Calculated properties

Formula & Space group & Case & Theory & Volume [Å³/atom] \\
\hline
Al3NiPt2Hf3 & P-62m, no. 189 & uniaxial strain ε = +1.6% along [0001] & MS-PBEl & 16.7 \\
Be4NaAs3 & P4/mmm, no. 123 & - & AM05 & 16.2 \\